Computed values

an uncharged 180° domain wall in an SnS-type monolayer of SnS (at +4% strain along the armchair axis with the other axis held, started on a row with an upper metal, two walls per 6 cells) was studied in PBEsol (remark: not checked against measurements; the wall may be at a saddle, and functionals differ widely), where its domain wall formation energy (< 0 when stripe domains are lower in energy) equals 21.96 meV/Å and its polar displacement ratio u_max/u0 (peak between walls over uniform layer) equals 0.65.

Within r2SCAN+rVV10, an uncharged 180° domain wall in an SnS-type monolayer of SnTe (at +2% strain along the armchair axis with the other axis held, started between two rows, two walls per 10 cells) (remark: not checked against measurements; the wall may be at a saddle, and functionals differ widely) is found to have a domain wall formation energy (< 0 when stripe domains are lower in energy) of 30.63 meV/Å, a wall width (from the steepest gradient between rows) of 12.00 Å and a polar displacement ratio u_max/u0 (peak between walls over uniform layer) of 0.91.

Within PBEsol, an uncharged 180° domain wall in an NbOI2-type monolayer of NbOI2 (at +4% strain along the metal-oxygen chain axis with the other axis held, started between two pairs of chains, two walls per 2 cells) (remark: not checked against measurements; the wall may be at a saddle, and functionals differ widely) is found to have a domain wall formation energy (< 0 when stripe domains are lower in energy) of 0.60 meV/Å and a polar displacement ratio u_max/u0 (peak between walls over uniform layer) of 0.99.

Within LDA, an uncharged 180° domain wall in an NbOI2-type monolayer of NbOCl2 (at +2% strain along the metal-oxygen chain axis with the other axis held, started between two pairs of chains, two walls per 2 cells) (remark: not checked against measurements; the wall may be at a saddle, and functionals differ widely) is found to have a domain wall formation energy (< 0 when stripe domains are lower in energy) of 0.49 meV/Å and a polar displacement ratio u_max/u0 (peak between walls over uniform layer) of 0.99.

an uncharged 180° domain wall in a CuInP2S6-type monolayer of CuInP2S6 (at +2% biaxial strain, started between two rows of mobile ions, two walls per 2 cells) was studied in LDA (remark: not checked against measurements; the wall may be at a saddle, and functionals differ widely), where its domain wall formation energy (< 0 when stripe domains are lower in energy) equals -5.81 meV/Å and its polar displacement ratio u_max/u0 (peak between walls over uniform layer) equals 1.02.

an uncharged 180° domain wall in an SnS-type monolayer of GeS (started between two rows, two walls per 6 cells) was studied in PBEsol (remark: not checked against measurements; the wall may be at a saddle, and functionals differ widely), where its domain wall formation energy (< 0 when stripe domains are lower in energy) equals 60.84 meV/Å and its polar displacement ratio u_max/u0 (peak between walls over uniform layer) equals 0.87.